With r2SCAN+rVV10, we obtain for ordered W0.75Mo0.25Se2 (P-6m2) a volumetric mass density of 8.57 g/cm^3, an energy relative to competing phases of 1 meV atom⁻¹ and a crystal binding energy relative to isolated atoms of 5.05 eV/atom.

Calculations on the (102) surface of Nb4CuSi (P4/mcc) with r2SCAN yield a surface formation energy of 2.55 J/m^2.

Calculations on SnBi2Se4(0001) (R-3m) with band alignment (HSE06, as a correction to r2SCAN+rVV10) yield a lowest carrier injection barrier from InP calculated with the HSE06 hybrid functional of -0.83 eV, a HSE06 valence band offset (hole barrier) from InP at the most stable surface of -0.02 eV and a HSE06 conduction band offset relative to InP for the most stable surface of -0.83 eV.

With r2SCAN, we obtain for L21 AlTiZr2(1 1 1) a work function of 3.79 eV.

With r2SCAN+rVV10, we obtain for NbCa35N12Te18 (P1) a computed band gap Eg of 0.91 eV.

With r2SCAN+rVV10, we obtain for InNiSb (F-43m) a bulk modulus of 99 GPa.

With derived from HSE06, and from the study of self-trapping (r2SCAN+rVV10, with the carrier's self-interaction removed), with any spin-orbit correction, we obtain for magnesium indium sulfide (MgIn2S4) (P4_122) a computed separation of the self-trapped hole level from the CBM (any SOC correction included in the gap) of 1.69 eV.

Calculations on BiGa8As7 (F-43m) with r2SCAN yield a shear modulus μ of 43 GPa and a modulus of elasticity in tension of 107 GPa.